First-principles data

Within HSE06 with independent particles, Cd4BeTe5 (space group I-4) (wavelength: 867) is found to have an α at 867 nm based on the HSE06 electronic structure of 0 per μm and a HSE06 high-frequency dielectric constant in the independent-particle approximation of 6.81.